Computed values

At the PBEsol on HSE06 geometries level, interstitial H (charge +1; 4.5 Å into the 4H-SiC from the interface at the Si face (0001) of 4H-SiC; nearest its centre are H at 0.0 Å, C at 1.1 Å and Si at 1.8 Å) in a stack of nitrided SiO₂ layer on the basal faces of 4H-SiC (remark: atoms' shifts narrowly missed their lab check; one small model of the interface) shows a C 1s ΔBE due to the defect (initial state, single atom, r = 2.5 Å from the defect centre) of 0.58 eV, a Si 2p ΔBE due to the defect (initial state, single atom, r = 2.5 Å from the defect centre) of 0.45 eV, a Si 2p ΔBE due to the defect (initial state, single atom, r = 2.6 Å from the defect centre) of 0.44 eV, a Si 2p ΔBE due to the defect (initial state, single atom, r = 2.8 Å from the defect centre) of 0.39 eV, a Si 2p ΔBE due to the defect (initial state, single atom, r = 3.0 Å from the defect centre) of 1.05 eV and a C 1s ΔBE due to the defect (initial state, single atom, r = 3.1 Å from the defect centre) of 0.37 eV.